Calculated properties

Q: What does r2SCAN+rVV10 give for (0001)-oriented wurtzite Al<sub>0.67</sub>Sc<sub>0.33</sub>N sandwiched between bottom Pt(111) and top Au(111) in short circuit (8 cation planes thick, ordered alloy with zigzag chains of the rarer cation, fcc Pt and fcc Au strained to fit the film, abrupt single-domain model, polarized away from the top interface, planes counted from the interface that the polarization points away from) (remark: not checked against measurements)?
A: The out-of-plane polar displacement of cations relative to anions in cation layer 1 is 0.43 Å, the out-of-plane polar displacement of cations relative to anions in cation layer 2 is 0.49 Å, the out-of-plane polar displacement of cations relative to anions in cation layer 3 is 0.50 Å, the out-of-plane polar displacement of cations relative to anions in cation layer 4 is 0.50 Å, the out-of-plane polar displacement of cations relative to anions in cation layer 5 is 0.49 Å and the out-of-plane polar displacement of cations relative to anions in cation layer 6 is 0.49 Å.